First-principles data

| Formula | Case | Functional | Remark | Result |
|---|---|---|---|---|
| aqueous reaction H3PO4 + Si(OH)3(OSi(OH)2(OSi(OH)3)) → Si(OH)2(OSi(OH)3)(OP(O)(OH)2) + Si(OH)4 | 1 M in pure H2O, no dissociation, no explicit solvent waters | PBE0-D3(BJ)/SMD//B3LYP-D4 | checked against only a few measurements | Gibbs energy of reaction at 25 °C -0.4 kJ/mol |
| HF + Ga(OH)2(NHGa(OH)2(H2O))(H2O) → Ga(OH)2(NH2)(H2O) + GaF(OH)2(H2O) in aqueous solution | 1 M in pure H2O, no dissociation, no explicit solvent waters | PBE0-D3(BJ)/SMD//B3LYP-D4 | checked against only a few measurements; the continuum hydrates HF too weakly | Gibbs energy of reaction at 25 °C -46.7 kJ/mol |
| conversion of HF and Si(NH2)3(OSiF3) to SiF4 and Si(OH)(NH2)3 in an aqueous medium | 1 M in pure H2O, no dissociation, no explicit solvent waters | r2SCAN-D4/SMD//B3LYP-D4 | checked against only a few measurements; the continuum hydrates HF too weakly | Gibbs energy of reaction at 25 °C -5.2 kJ/mol |
| aqueous-phase reaction of H3PO4 with GaCl2(PH2)(H2O) to form P(O)(OH)2(OGaCl2(H2O)) and PH3 | 1 M in pure H2O, no dissociation, no explicit solvent waters | ωB97M-V/C-PCM//B3LYP-D4 | checked against only a few measurements | Gibbs energy of reaction at 25 °C -45.5 kJ/mol |
| the aqueous reaction H2O + In(OH)2(NH2)(H2O) → NH3 + In(OH)3(H2O) | undissociated molecules at 1 mol/L in pure water, no explicit solvent | ωB97M-V/SMD//B3LYP-D4 | checked against only a few measurements | Gibbs energy of reaction at 25 °C 33.6 kJ/mol; electronic energy of reaction 47.5 kJ/mol |
| HCl + Al(OH)2(NHAl(OH)2(H2O))(H2O) → Al(OH)2(NH2)(H2O) + AlCl(OH)2(H2O) in aqueous solution | 1 M in pure H2O, no dissociation, no explicit solvent waters | LC-ωPBE-D3(BJ)/SMD//B3LYP-D4 | checked against only a few measurements | Gibbs energy of reaction at 25 °C -69.3 kJ/mol |
| conversion of Si(OH)2(CH3)(OSiH3) and H2O to Si(OH)3(CH3) and SiH3(OH) in an aqueous medium | 1 M in pure H2O, no dissociation, no explicit solvent waters | ωB97M-V/SMD//B3LYP-D4 | checked against only a few measurements | Gibbs energy of reaction at 25 °C 4.8 kJ/mol; electronic energy of reaction 19.6 kJ/mol |
| the aqueous reaction B(NH2)2(NHB(OH)2) + H3PO4 → B(NH2)3 + P(O)(OH)2(OB(OH)2) | undissociated molecules at 1 mol/L in pure water, no explicit solvent | PBE0-D3(BJ)/SMD//B3LYP-D4 | checked against only a few measurements | Gibbs energy of reaction at 25 °C -16.7 kJ/mol |
| formation of P(O)(OH)2(OGe(OH)3) and Si(OH)4 from H3PO4 and Si(OH)3(OGe(OH)3) in water | 1 M in pure H2O, no dissociation, no explicit solvent waters | r2SCAN-D4/SMD//B3LYP-D4 | checked against only a few measurements | Gibbs energy of reaction at 25 °C 2.1 kJ/mol |
| the aqueous reaction Cl2 + Ga(OH)2(PH2)(H2O) → PH2Cl + GaCl(OH)2(H2O) | undissociated molecules at 1 mol/L in pure water, no explicit solvent | r2SCAN-D4/SMD//B3LYP-D4 | checked against only a few measurements | Gibbs energy of reaction at 25 °C -268.2 kJ/mol |
| conversion of H2O2 and GeH2(OH)(GeH3) to H2O and GeH2(OH)(OGeH3) in an aqueous medium | 1 M in pure H2O, no dissociation, no explicit solvent waters | r2SCAN-D4/SMD//B3LYP-D4 | checked against only a few measurements | Gibbs energy of reaction at 25 °C -364.3 kJ/mol |
| aqueous-phase reaction of H3PO4 with SiF(OH)2(OSiF3) to form SiF3(OP(O)(OH)2) and SiF(OH)3 | 1 M in pure H2O, no dissociation, no explicit solvent waters | PBE0-D3(BJ)/SMD//B3LYP-D4 | checked against only a few measurements | Gibbs energy of reaction at 25 °C 20.3 kJ/mol |